DFT results

Within GGA-PBEsol, Zn$_2$Mg$_2$CdTe$_5$ in #6 is found to have a formation energy from the elements of -0.54 eV/atom.

GaInSe$_2$ in #164 was studied in DFT-LDA (remark: doubtful: it includes the strain energy of another functional's geometry), where its formation energy from the elements equals -0.49 eV/atom.

Within vdW-DF-cx, Bi$_4$Sb$_4$S$_6$Te$_3$Se$_3$ in #6 (remark: doubtful: it includes the strain energy of another functional's geometry) is found to have a formation energy from the elements of -0.28 eV/atom.

An isolated sheet of TiPBr in #156 (1 layer thick) was studied in rVV10, where its formation energy from the elements equals -0.85 eV/atom.